Y5Te (Cm) / r²SCAN / ωp 1.62 eV / vF,rms 2.24 ×10⁵ m/s / ρ0 × λ 46.4 ×10⁻¹⁶ Ω m² / smallest intraband plasma frequency 1.02 eV / plasma frequency along the direction where it is highest 2.08 eV / product of bulk resistivity and mean free path (ρ0λ) along the optimal axis 30.5 ×10⁻¹⁶ Ω m²